DFT results

We ran r²SCAN+U on LiNiGeO4 [Imma] and found that its absolute value of eQV_zz/h at the nickel nucleus is 21.7 MHz, its highest ν_NQR(Ni) is 10.9 MHz, its EFG V_zz (Ge) is -3.99 ×10²¹ V/m², its EFG asymmetry (Ge) is 0.75, its absolute value of eQV_zz/h at the germanium nucleus is 18.9 MHz and its highest ν_NQR(Ge) is 3.00 MHz.
When Y₂CoNiSn₄ [Pm] is calculated with r²SCAN, the absolute value of eQV_zz/h at the nickel nucleus is 4.46 MHz and the highest ν_NQR(Ni) is 2.26 MHz.
When La₃NiPt₂Sn₃ [P-62m] is calculated with r²SCAN, the absolute value of eQV_zz/h at the nickel nucleus is 11.0 MHz, the highest ν_NQR(Ni) is 5.52 MHz, the EFG V_zz (Sn) is 9.02 ×10²¹ V/m² and the EFG asymmetry (Sn) is 0.65.
We ran r²SCAN+U on Cs₂KMo₃F₁₂ [R-3m] and found that its absolute value of eQV_zz/h at the potassium nucleus is 4.42 MHz, its highest ν_NQR(K) is 2.21 MHz, its EFG V_zz (Mo) is -11.5 ×10²¹ V/m², its EFG asymmetry (Mo) is 0.26, its absolute value of eQV_zz/h at the molybdenum nucleus is 6.10 MHz and its highest ν_NQR(Mo) is 1.81 MHz.
We ran r²SCAN on LaSc2Pd4Zn [R-3m] and found that its absolute value of eQV_zz/h at the scandium nucleus is 19.0 MHz and its highest ν_NQR(Sc) is 4.07 MHz.
We ran r²SCAN on Sc2Fe5ZnB2 [P4/mbm] and found that its absolute value of eQV_zz/h at the zinc nucleus is 5.26 MHz, its highest ν_NQR(Zn) is 1.58 MHz, its EFG V_zz (B) is -0.46 ×10²¹ V/m², its EFG asymmetry (B) is 0.47, its absolute value of eQV_zz/h at the boron nucleus is 0.451 MHz and its highest ν_NQR(B) is 0.234 MHz.
We ran r²SCAN on BaCa2Ga2Al2 [R-3m] and found that its absolute value of eQV_zz/h at the calcium nucleus is 1.98 MHz, its highest ν_NQR(Ca) is 0.425 MHz, its EFG V_zz (Ga) is 1.43 ×10²¹ V/m², its EFG asymmetry (Ga) is 0.00, its absolute value of eQV_zz/h at the gallium nucleus is 5.89 MHz and its highest ν_NQR(Ga) is 2.95 MHz.
We ran r²SCAN+U+rVV10 on TaVBr6 [P-31m] and found that its absolute value of eQV_zz/h at the vanadium nucleus is 0.838 MHz, its highest ν_NQR(V) is 0.180 MHz, its EFG V_zz (Br) is 16.0 ×10²¹ V/m², its EFG asymmetry (Br) is 0.93, its absolute value of eQV_zz/h at the bromine nucleus is 120 MHz and its highest ν_NQR(Br) is 68.0 MHz.
We ran r²SCAN on MnAl₂Si [P6₃/mmc] and found that its absolute value of eQV_zz/h at the aluminum nucleus is 2.45 MHz, its highest ν_NQR(Al) is 0.736 MHz, its EFG V_zz (Si) is 7.24 ×10²¹ V/m² and its EFG asymmetry (Si) is 0.03.
We ran r²SCAN on HfTi2Ga4 [I4/mmm] and found that its absolute value of eQV_zz/h at the titanium nucleus is 23.6 MHz, its highest ν_NQR(Ti) is 5.05 MHz, its EFG V_zz (Ga) is -6.41 ×10²¹ V/m², its EFG asymmetry (Ga) is 0.60, its absolute value of eQV_zz/h at the gallium nucleus is 26.5 MHz and its highest ν_NQR(Ga) is 14.0 MHz.
We ran r²SCAN on Ca₈Cu₂In [C2/m] and found that its absolute value of eQV_zz/h at the indium nucleus is 6.79 MHz and its highest ν_NQR(In) is 1.07 MHz.
We ran r²SCAN on MgRh₃B [Amm2] and found that its absolute value of eQV_zz/h at the boron nucleus is 0.285 MHz and its highest ν_NQR(B) is 0.144 MHz.
We ran r²SCAN on Ac₃MgAlS₇ [P6₃] and found that its absolute value of eQV_zz/h at the aluminum nucleus is 1.90 MHz, its highest ν_NQR(Al) is 0.569 MHz, its EFG V_zz (Ac) is 25.8 ×10²¹ V/m² and its EFG asymmetry (Ac) is 0.61.
When Rb₂La₂CeS₆ [C2/m] is calculated with r²SCAN+rVV10, the absolute value of eQV_zz/h at the lanthanum nucleus is 41.0 MHz, the highest ν_NQR(La) is 8.78 MHz, the EFG V_zz (Ce) is 7.38 ×10²¹ V/m² and the EFG asymmetry (Ce) is 0.19.
When Sr₂ScAlO₅ [Ima2] is calculated with r²SCAN, the absolute value of eQV_zz/h at the scandium nucleus is 34.1 MHz, the highest ν_NQR(Sc) is 7.23 MHz, the EFG V_zz (Al) is -2.69 ×10²¹ V/m², the EFG asymmetry (Al) is 0.15, the absolute value of eQV_zz/h at the aluminum nucleus is 9.53 MHz and the highest ν_NQR(Al) is 2.85 MHz.
When LaPt₂CuZn [I-4m2] is calculated with r²SCAN, the absolute value of eQV_zz/h at the copper nucleus is 1.79 MHz, the highest ν_NQR(Cu) is 0.896 MHz, the EFG V_zz (Zn) is 0.58 ×10²¹ V/m², the EFG asymmetry (Zn) is 0.00, the absolute value of eQV_zz/h at the zinc nucleus is 1.72 MHz and the highest ν_NQR(Zn) is 0.517 MHz.
When HgCrIO₆ [P312] is calculated with r²SCAN, the absolute value of eQV_zz/h at the iodine nucleus is 69.6 MHz, the highest ν_NQR(I) is 20.9 MHz, the EFG V_zz (O) is 13.3 ×10²¹ V/m², the EFG asymmetry (O) is 0.65, the absolute value of eQV_zz/h at the oxygen nucleus is 8.22 MHz and the highest ν_NQR(O) is 2.30 MHz.
We ran r²SCAN+U on Mg₁₄MnCrO₁₆ [Pmmm] and found that its absolute value of eQV_zz/h at the chromium nucleus is 31.1 MHz and its highest ν_NQR(Cr) is 17.7 MHz.
When Hf2Pt2Cu2InAl [P-4m2] is calculated with r²SCAN, the absolute value of eQV_zz/h at the indium nucleus is 11.9 MHz, the highest ν_NQR(In) is 1.98 MHz, the EFG V_zz (Al) is 0.18 ×10²¹ V/m², the EFG asymmetry (Al) is 0.00, the absolute value of eQV_zz/h at the aluminum nucleus is 0.624 MHz and the highest ν_NQR(Al) is 0.187 MHz.
We ran r²SCAN on MgZnAl [P-62m] and found that its absolute value of eQV_zz/h at the aluminum nucleus is 1.48 MHz and its highest ν_NQR(Al) is 0.435 MHz.
When Cs₂CaIBr₃ [Immm] is calculated with r²SCAN+rVV10, the absolute value of eQV_zz/h at the calcium nucleus is 0.994 MHz, the highest ν_NQR(Ca) is 0.202 MHz, the EFG V_zz (I) is 9.49 ×10²¹ V/m², the EFG asymmetry (I) is 0.28, the absolute value of eQV_zz/h at the iodine nucleus is 158 MHz and the highest ν_NQR(I) is 46.7 MHz.
We ran r²SCAN+rVV10 on PdSbTe₄ [P2/m] and found that its absolute value of eQV_zz/h at the antimony nucleus is 69.7 MHz and its highest ν_NQR(Sb) is 19.0 MHz.
We ran r²SCAN on HfTaNi₄ [Imma] and found that its absolute value of eQV_zz/h at the tantalum nucleus is 322 MHz and its highest ν_NQR(Ta) is 67.2 MHz.
We ran r²SCAN+rVV10 on CsNa₂LiCl₄ [Cmcm] and found that its absolute value of eQV_zz/h at the sodium nucleus is 0.593 MHz, its highest ν_NQR(Na) is 0.297 MHz, its EFG V_zz (Li) is 0.051 ×10²¹ V/m², its EFG asymmetry (Li) is 0.69, its absolute value of eQV_zz/h at the lithium nucleus is 0.049 MHz and its highest ν_NQR(Li) is 0.026 MHz.